Simulation summary

At the r²SCAN+rVV10 level, Nb₃B₂ (P4/mbm) shows a spin polarisation of the current, negative for the minority spin of 0.00 %, a root-mean-square Fermi velocity of 6.21 10⁵ m/s, a lowest plasma frequency of any direction of 4.24 eV, a resistivity times mean free path of 14.7 10⁻¹⁶ Ω m², a resistivity times mean free path, along the best axis of 11.2 10⁻¹⁶ Ω m² and a resistivity times mean free path, along the worst axis of 17.4 10⁻¹⁶ Ω m².